Calculations on Mg on Ga's site next to a vacancy of N in wurtzite GaN in P63mc (charge +1, spin 1/2, about Cs symmetry, nucleus: Ga with 3 N at 1.89 to 1.90 Å, with the most spin, mean of 2 alike) with PBEsol on HSE06 geometries (remark: this charge is never the stable one) yield a nuclear quadrupole coupling constant (NQCC) of gallium-69 of 76.0 MHz and a net unpaired spin inside the atomic Voronoi polyhedron of 0.164 electrons.